Calculated properties

HISS run on H_i defect in amorphous In-Al-Zn oxide, cation ratio In:Al:Zn = 3:1:2 (remark: a learned potential made the glass; not checked against measurements; some of its traps are shallow in r2SCAN, and may ionise in a larger cell) finished: standard deviation over sites of the transition level (+1/-1) = 0.25 eV, standard deviation over sites of the transition level (+1/-1, after any downhill hop at each charge) = 0.22 eV